Computed values

* zinc-blende GaSb (F-43m), -2.4% biaxial strain in the (001) plane: HSE theoretical lowest direct band-gap energy E_dir 0.739 eV; vs expt.: unstrained GaSb (zincblende, F-43m): band gap = 0.75 eV (300 K, direct)
* double perovskite WCdBa2O6 (Fm-3m): DFT-LDA theoretical lowest direct band-gap energy E_dir 3.279 eV
* Cs2H2Te (C2/c): GGA-PBEsol (remark: doubtful) reciprocal of the direction-averaged inverse hole effective mass 1.796 mₑ
* Ba2Ga3Al4Ge (P-4m2), +1.5% biaxial strain in the (001) plane: r2SCAN+SOC DOS within ~0.2 eV of EF 0.216 states/eV per atom, strain-induced change in total energy 3.427 meV atom⁻¹, average in-plane stress (tensile positive) 1.548 GPa